Computed values

[r2SCAN+rVV10] (110) Cr2Hf3N5 surface in I4/mmm, t_film = 8.8 Å: work function = 2.6 eV
[PBEsol] (100) AsNpTe surface in P4/nmm, t_film = 8.1 Å (remark: doubtful: the result may have an error that comes from the set-up or the analysis): largest spin moment on one atom = 3.622 μB